Q: What does DFT (PBEsol) give for Cu3 Ni3 Sn2 [Pm, #6] (+2% strain along [100], no Poisson relaxation)?
A: The density of states N(E) averaged over approximately E_F ± 0.2 eV is 0.514 states/eV per atom, the strain energy per atom is 3.247 meV per atom and the uniaxial stress (+ tensile, − compressive) is 3.831 GPa.

Q: What does PBE+D3(BJ) give for S4 Ti1 V1 [P-3m1, #164] (biaxial ε_∥ = -2.4%, (0001) plane)?
A: The density of states N(E) averaged over approximately E_F ± 0.2 eV is 0.471 states/eV per atom, the spin polarisation in the vicinity of the Fermi level is 5.07 %, the largest local magnetic moment (spin contribution) is 0.407 μB and the average in-plane normal stress (+ tensile, − compressive) is -4.126 GPa.

Task: estimate the GFN1-xTB (tight binding) result for InGa3As4 [P-43m] (+2.4% biaxial strain in the (001) plane, other dimensions held).
Answer: strain energy per atom 10.83 meV per atom and average in-plane normal stress (+ tensile, − compressive) 2.811 GPa

Q: What does SevenNet-l3i5 (machine-learned potential) give for Ge3 Sn1 [P3m1, #156] (biaxial ε_∥ = +1%, (11-20) plane)?
A: The atomic volume is 26.9 A^3/atom.

Task: estimate the PBE+D3(BJ) result for W3VS6Se2 [Imm2].
Answer: atomic volume 17.7 A^3/atom

Q: What does PET-OMAD-S (machine-learned potential) give for C1 Ge2 Sn3 [I-4m2, #119]?
A: The Hill shear modulus is 28.93 GPa, the VRH Young's modulus is 76.01 GPa, the elastic stiffness coefficient c11 is 113.7 GPa, the elastic stiffness coefficient c12 is 36.55 GPa, the elastic stiffness coefficient c13 is 53.90 GPa and the elastic stiffness coefficient c33 is 95.70 GPa.

Q: What does DFT (PBE) give for MgCd3Zn2O6 [P3m1] (P3m1 order with 25% unlike pairs) (remark: doubtful: the gap is so narrow that the bands may be crossed or inverted)?
A: The theoretical electronic band gap is 0.02 eV.

Task: estimate the PBE+D3(BJ) result for O4 Te3 [Pmmm, #47].
Answer: atomic volume 21.6 A^3/atom

Q: What does DFT (PBEsol) give for γ′-trinickel aluminide [Pm-3m, #221]?
A: The lowest ω_opt(Γ) (< 0 if imaginary) is 212.8 cm⁻¹.

Q: What does DFT (PBEsol) give for Cd1 Li2 P2 Zn1 [R3m, #160] (biaxial ε_∥ = -1%, (0001) plane)?
A: The strain energy per atom is 1.633 meV per atom and the average in-plane normal stress (+ tensile, − compressive) is -1.495 GPa.

Q: What does PW91 give for S1 Se1 Sn2 [R-3m, #166]?
A: The atomic volume is 26.9 A^3/atom.

Task: estimate the PBE+U result for Ag1 Mn4 Na1 O8 [Pc, #7].
Answer: a-axis length 6.109 Å, b 5.086 Å, unit-cell edge length c 11.69 Å and conventional unit cell angle β 94.50 deg